DFT results

clean strained Si(001)-(2×1), ε_∥ = +1.5%, reaction SiHCl3(g) → SiHCl2* + Cl* (dissociative adsorption; the two halves go to the two atoms of one dimer) at whichever two nearby dimer atoms give the lowest path (bare Si and bare Si), surface supercell of 2.44 nm² | RPBE//r2SCAN+rVV10 (remark: not checked against measurements) | pre-reaction adsorption energy, negative when bound 0.14 eV | energy of reaction, from isolated reactants to product -1.58 eV